Simulation summary

amorphous InGaZnO4, Ga atom (bonded to 5 O; 3.12 Å from the defect) at an O vacancy holding two H (charge +2; as one H on metal and a hydroxyl; the missing O was bonded to 2 Ga and 1 Zn; nearest metals Ga at 2.0 Å, Zn at 2.1 Å, Ga at 2.5 Å, Ga at 3.1 Å and In at 3.4 Å) by DFT-r2SCAN (remark: not checked against measurements; a learned potential made the glass; without the cell's charged background, about 0.2 eV higher per unit of positive charge; with the core hole its sign may differ) → initial-state Ga 1s core-level binding energy shift relative to the Ga average in the defect-free film 0.08 eV, Ga 1s binding energy shift in the initial-state approximation, relative to the same atom without the defect 0.06 eV